1. Σ51 (117)[1-10] symmetric tilt grain boundary in diamond-cubic Si: DFT (r2SCAN) (remark: from thin grains and few k-points, so it can be tenths of an eV off; may depend on the cell's size) highest occupied level relative to the bulk valence band maximum -0.21 eV, lowest empty level relative to the bulk conduction band minimum 0.05 eV
2. the Σ9 (221)[1-10] symmetric tilt grain boundary in rock-salt MgO: DFT (r2SCAN) (remark: from thin grains and few k-points, so it can be tenths of an eV off) highest occupied level relative to the bulk valence band maximum 0.75 eV, lowest empty level relative to the bulk conduction band minimum -1.39 eV
3. rutile SnO2 (302)[010] symmetric tilt grain boundary: DFT (r2SCAN) (remark: from thin grains and few k-points, so it can be tenths of an eV off; the two grains' band edges are offset, which narrows the gap; a lower structure may exist) highest occupied level relative to the bulk valence band maximum 0.05 eV, lowest empty level relative to the bulk conduction band minimum -0.06 eV
4. diamond-cubic Ge Σ3 (55-1)/(117)[1-10] ATGB: DFT (r2SCAN) (remark: from thin grains and few k-points, so it can be tenths of an eV off; the two grains' band edges are offset, which narrows the gap; may depend on the cell's size) highest occupied level relative to the bulk valence band maximum -0.02 eV, lowest empty level relative to the bulk conduction band minimum -0.24 eV
5. m-ZrO2 (001) twin boundary: DFT (r2SCAN) (remark: from thin grains and few k-points, so it can be tenths of an eV off; may depend on the cell's size) highest occupied level relative to the bulk valence band maximum -0.08 eV, lowest empty level relative to the bulk conduction band minimum 0.16 eV
6. Σ59 (7-13)[11-2] symmetric tilt grain boundary in diamond-cubic C: DFT (r2SCAN) (remark: from thin grains and few k-points, so it can be tenths of an eV off) highest occupied level relative to the bulk valence band maximum -0.32 eV, lowest empty level relative to the bulk conduction band minimum -0.04 eV
7. m-HfO2 (-113) twin boundary: DFT (PBEsol) (remark: from thin grains and few k-points, so it can be tenths of an eV off; may depend on the cell's size) highest occupied level relative to the bulk valence band maximum 0.21 eV, lowest empty level relative to the bulk conduction band minimum 0.18 eV